## SnSiGe2 (R3m)
r2SCAN meta-GGA results
calculated band-gap energy: 0.00 eV

## Hf2TiS3Se3 (Cm, No. 8)
rev-vdW-DF2 results
ΔEf: -1.46 eV atom⁻¹

## C49 TiSi2 (Cmcm, No. 63), (001) facet, 5.3 Å thick
DFT (PBEsol) results
mean nearest-neighbor separation: 2.478 Å
slab thickness between the outermost nuclei: 3.752 Å
shortest nearest-neighbor distance: 2.375 Å

## Ni3Al2 (P4/mmm, No. 123), Cu(Ni) defect (next to 4 Al and 10 Ni), on 1 of 24 sublattice sites
DFT (PBEsol) results
remark: doubtful
total spin magnetic moment of the cell: 0.399 μB